First-principles data

Cd(SCN)2 [C2/m]
functional: DD-r2SCANH with spin-orbit coupling
DD-r2SCANH minimum direct gap minus fundamental gap: 0.21 eV

YAl2 [P63/mmc, No. 194]
functional: r²SCAN
mean atomic volume: 20.2 Å^3/atom

Li2GeO3 [Cmc21, No. 36]
functional: r²SCAN
density ρ: 3.53 g/cm3
ΔE vs. competing phases: 5 meV per atom
energy of cohesion: 4.72 eV per atom
experiment: density 3.5 g/cm³ (single crystal, 293 K, ultrasonic velocity)

CaB2C2 [I4/mcm, No. 140]
functional: r²SCAN
electron band mass: 0.62 m_e

CaIrSi3 [I4mm, No. 107]
functional: PET-OMAD, quasi-harmonic to first order (on a structure that the potential relaxed and DFT didn't)
orientationally averaged coefficient of linear thermal expansion α at 300 K from a machine-learned interatomic potential: 14.7 ppm/°C
MLIP-predicted mean CLTE, 300 K to 1000 K: 15.8 ppm/°C
Grüneisen γ (300 K, ML potential): 2.19
linear thermal expansion coefficient along the a axis at 300 K from a machine-learning potential: 17.6 ppm/°C
MLIP-predicted axial thermal expansion coefficient αb at 300 K: 17.6 ppm/°C
coefficient of linear thermal expansion parallel to c at 300 K (machine learning force field): 9.0 ppm/°C

YInS2 [R-3m, No. 166]
functional: r²SCAN
density ρ: 4.32 g/cm3
ΔE vs. competing phases: 58 meV per atom
energy of cohesion: 4.73 eV per atom

La2InAlH12 [R-3]
functional: r²SCAN
formation energy: -0.31 eV per atom

PtPb4 [P4/nbm, No. 125]
functional: r2SCAN+rVV10
transport spin polarization (negative if minority spins dominate): 0.0 %
RMS Fermi velocity vF,rms: 6.96 10⁵ m/s
lowest Drude plasma frequency in any crystal direction: 4.73 eV
ρλ product: 15.8 10⁻¹⁶ Ω m²
ρ0λ along the optimal transport axis: 14.6 10⁻¹⁶ Ω m²
resistivity times electron mean free path along the axis where the product is largest: 16.5 10⁻¹⁶ Ω m²